First-principles data

## Cu3Au-type Pt$_{3}$Cd, -1.6% (001) biaxial strain
HSE06 results
remark: without LO-TO splitting
highest zone-center phonon frequency: 198 cm⁻¹

## CdHgSTe in R3m, No. 160, -3.6% (10$\bar{1}$0) biaxial strain
r2SCAN+D3(BJ)-ATM results
volume: 28.9 Å³ per atom

## AuCoO$_{2}$ in R$\bar{3}$m, No. 166
r²SCAN results
bulk modulus: 215 GPa

## InGaAsBi in P3m1, No. 156, fixed InGaPBi cell
HSE06 results
theoretical band gap: 0.00 eV

## Zr$_{2}$OS in P6$_{3}$/mmc, No. 194
r²SCAN results
volume: 14.7 Å³ per atom

## MgZnSSe in Pmm2, No. 25
PBEsol results
lowest optical phonon at the zone centre (negative if imaginary): 76.98 cm⁻¹
mean lattice thermal conductivity at 300 K: 13.55 W/(m K)
mean lattice thermal conductivity at 300 K with a single isotope of each element: 14.26 W/(m K)

## CsRbSn$_{2}$O$_{3}$ in R$\bar{3}$m, No. 166, -0.8% (10$\bar{1}$0) biaxial strain
r²SCAN results
lowest optical phonon at the zone centre (negative if imaginary): 50.91 cm⁻¹

## Hg$_{3}$SSe$_{2}$ in I$\bar{4}$m2, No. 119
PBEsol results
shear modulus (Hill average): 14.58 GPa
Young's modulus (Hill average): 40.15 GPa
elastic constant C11: 80.17 GPa
elastic constant C12: 33.98 GPa
elastic constant C13: 48.91 GPa
elastic constant C33: 63.94 GPa

## rock-salt InTe, +2.4% (111) biaxial strain
r²SCAN results
remark: without LO-TO splitting
highest zone-center phonon frequency: 78 cm⁻¹

## InGaAlSb$_{3}$ in Pmm2, No. 25
r²SCAN results
theoretical smallest direct gap: 0.588 eV

## CoPd$_{7}$ in I4/mmm, No. 139
PBEsol+DMFT results
largest lasting moment of a d shell in the paramagnet: 1.935 μB
largest instantaneous moment of a d shell: 2.023 μB

## MgLa2GeO6 in R-3, at 20 GPa
PBE0 results
volume: 10.6 Å³ per atom